DFT results

According to DFT-PBEsol, the (10-10) surface of Fe3Al2Ge in P63/mmc (8.4 Å film) has a DOS near E_F (about ±0.2 eV) of 0.829 states/eV per atom, a degree of spin polarisation around E_F of -44.99 % and a largest on-site spin moment of 2.159 μ_B. At the DFT-PBEsol level, the (100) surface of RuWO5 in Pmma (5.8 Å film) shows a surface energy per unit area of 1.00 J m⁻². According to DFT (r2SCAN), the neutral V_In defect in LiInS2 (lithium thioindate) in Pna21 (32 atoms/cell) has a net μ_spin per cell of 1 μ_B and a largest on-site spin moment of 0.400 μ_B. According to DFT-PBEsol, the Ag4Ca5Pd(110) surface in P4/mmm (5.1 Å slab) has an E_vac − E_F of 2.66 eV. According to DFT (r2SCAN), AsN5TaZr5 in Cm (closely spaced impurity pair) has a DOS near E_F (about ±0.4 eV) of 0.326 states/eV per atom and a pair binding energy (negative = bound) of -1.270 eV. According to hybrid DFT (HSE06), Pb6S2SeTe3 in C2/m has a calculated energy gap of 1.02 eV. According to DFT (r2SCAN), In5Al3As6Sb2 in P1 has a calculated max. energy gap near E_F of 0.647 eV and a calculated ε(lowest unoccupied) − ε(highest occupied) of 0.647 eV. According to DFT (r2SCAN), the (110) surface of Ru3GeSi2 in P4/mmm (6.2 Å film) has a ⟨d_NN⟩ of 2.479 Å, a film thickness t from the outermost nuclear positions of 4.759 Å and a minimum atomic pair distance r_min of 2.444 Å.